Simulation summary

Q: What does RPBE-D3//r²SCAN+rVV10 give for CO on clean monoclinic HfO2(-111) (coverage 0.76 per nm², intact)?
A: The binding energy to the surface (negative if bound) is -0.43 eV.